Simulation summary

[RPBE] Ta adatom on W(100) (remark: the same calculation in r2SCAN+rVV10 missed its lab check on metal adatoms): adsorption energy from the free atom (negative if bound) = -7.546 eV
[GGA-PBEsol] In adatom on Ir(111) (remark: the same calculation in r2SCAN+rVV10 missed its lab check on metal adatoms): adsorption energy from the free atom (negative if bound) = -3.594 eV
[RPBE] Bi adatom on Mo(100) (remark: the same calculation in r2SCAN+rVV10 missed its lab check on metal adatoms): adsorption energy from the free atom (negative if bound) = -4.088 eV
[r2SCAN+rVV10] Al adatom on Rh(110) (remark: this method missed its lab check on metal adatoms; the slab's magnetism may be an artefact): adsorption energy from the free atom (negative if bound) = -5.436 eV
[GGA-PBEsol] isolated Co adatom on Cu(100) whose top layer contains Pb at a fraction of 1/4 (remark: the same calculation in r2SCAN+rVV10 missed its lab check on metal adatoms; the adatom is metastable, as it's lower once it enters or rearranges the surface; the added element's arrangement is assumed): adsorption energy from the free atom (negative if bound) = -3.406 eV